DFT results

Formula; Functional; Energy change in the hop [eV]; Migration barrier [eV]
B migration along the Si⁰-Si³⁺-O path at the Si(110)/SiO₂ interface (model E, entry 1, Si-Si bond length 2.34 Å, Si-O-Si angle 115°) in the +1 charge state under -3.0% strain; PET-MAD (a learned potential); -0.211; 1.20
O hopping along Si³⁺-Si³⁺-O at a Si(110)/SiO2 interface, model H (entry 10: Si-Si 2.32 Å, Si-O-Si 122°); PET-MAD (a learned potential); 6.49; 7.18
lithium diffusion via the Si⁰–Si²⁺–O pathway at the SiO₂/Si(001) interface (model B, entry 30, d(Si–Si) = 2.37 Å, ∠Si–O–Si = 143°, charge q = +1); PET-MAD (a learned potential); -0.702; 0
Si⁰ → Si²⁺ → O hop of S in Si(001)/SiO₂ interface model B (entry 30, d_Si-Si = 2.37 Å, θ_Si-O-Si = 143°, strain ε = +1.0%, q = +1); PET-MAD (a learned potential); 2.28; 3.15
Ge migrating along the Si⁴⁺-O-Si⁴⁺ bridge in amorphous SiO₂ (model G, site 10, Si-O-Si bond angle 124°); PET-MAD (a learned potential); -0.228; 0.785
Si hopping along O-Si⁴⁺-O at a Si(001)/SiO2 interface, model A (around 28: Si-O-Si 148° and 148°); PET-MAD (a learned potential); -0.436; 0.796
Be hopping along Si²⁺-O-Si⁴⁺ at a Si(001)/SiO2 interface, model B (across 21: Si-O-Si 150°); PET-MAD (a learned potential); 0.967; 1.76